Calculated properties

## Sr2HfTiO6 (P4/mmm), ε_biax = +1.5% in the (110) plane
DFT (PBE) results
me*: 0.68 mₑ

## Mg5S2Se2Te (I4mm)
DFT (PBE) results
me*: 0.37 mₑ

## willemite-II Si3N4 (I-43d)
r²SCAN+rVV10 results
me*: 0.61 mₑ
experiment: Si3N4 (amorphous): electron mass 0.5 m_e (film, approximate value)

## Ca2H3AsO6 (P-62m)
DFT (PBEsol) results
me*: 0.42 mₑ

## Sr2ZrPbO6 (P4mm)
DFT (PBE) results
me*: 0.25 mₑ

## Al2PSb (R3m)
r2SCAN meta-GGA results
remark: doubtful
me*: 0.35 mₑ

## Al2AsSb (R3m)
r2SCAN meta-GGA results
me*: 0.13 mₑ

## ScTaO4 (P-4m2)
DFT (PBE) results
remark: doubtful
me*: 0.67 mₑ

## Sr3HfTi2O9 (Cmmm), ε_biax = +2% in the (001) plane
DFT (PBEsol) results
remark: doubtful: the result may have an error that comes from the set-up or the analysis
me*: 0.61 mₑ

## Al4P3As (P-4m2), +2.25% (001) biaxial strain, out-of-plane dimension fixed
mBJ results
remark: doubtful
me*: 0.39 mₑ

## InBN2 (P-4m2)
DFT (PBEsol) results
me*: 0.16 mₑ

## SnGe2SiO8 (Cmm2), -1% biaxial strain in the (001) plane
vdW-DF-cx results
me*: 0.23 mₑ

## Ge3Sn3N8 (Pm)
DFT (PBEsol) results
me*: 0.16 mₑ

## AlB3N2As2 (Pmm2), under an applied pressure of 4 GPa
GLLB-SC results
me*: 0.45 mₑ

## Sn2WSiO8 (R3m), at 0.5 GPa
r2SCAN meta-GGA results
me*: 0.71 mₑ

## GaAl2Sb3 (Imm2)
r2SCAN meta-GGA results
me*: 0.17 mₑ

## BaPbZr2O6 (Pmm2), +3% (001) biaxial strain, out-of-plane dimension fixed
r2SCAN meta-GGA results
remark: doubtful
me*: 0.78 mₑ

## In4Se3S (Cm)
rev-vdW-DF2 results
me*: 0.07 mₑ

## CdZn2Te3 (C2221), ε_biax = +0.75% in the (100) plane
r2SCAN meta-GGA results
me*: 0.10 mₑ

## SnSi7C8 (Pm)
GFN1-xTB (tight binding) results
me*: 0.59 mₑ

## Cd4HgS5 (I-4)
DFT (PBEsol) results
me*: 0.08 mₑ

## CdS (Cmc21)
DFT (PBEsol) results
me*: 0.12 mₑ
experiment: CdS (P63mc): electron mass 0.21 m_e (average weighted mass)

## SnGeSi14 (P-42m)
DFT (PBE) results
me*: 0.27 mₑ

## cubic SrZrO3
DFT (PBEsol) results
me*: 0.50 mₑ

## high quartz (SiO2), ε_biax = -1% in the (11-20) plane
r2SCAN meta-GGA results
me*: 0.53 mₑ
experiment: SiO2 (amorphous): electron mass 0.5 m_e (film, tunnelling effective mass, thermally grown thin oxide, Fowler-Nordheim tunnelling)

## PbZnS2 (P-4m2)
BLYP results
me*: 0.36 mₑ

## KAuS5 (Ibam), +1.2% shear deformation between [010] and [001]
DFT (PBEsol) results
remark: doubtful: the differences between the cells may be largely numerical noise or rounding
me*: 0.85 mₑ

## Sn5GeSi4 (Imm2)
WC results
me*: 0.13 mₑ

## AgTaO3 (R-3c), +1.5% axial strain along [0001] at fixed cross-section
DFT (PBEsol) results
me*: 0.45 mₑ

## NaSb (P21/c), uniaxial strain ∥ [100]: +3%
DFT (PBE) results
me*: 0.24 mₑ

## SnGe4SiN8 (R3m)
DFT-LDA results
me*: 0.22 mₑ

## GeSi5N8 (Pm)
GFN1-xTB (tight binding) results
me*: 0.88 mₑ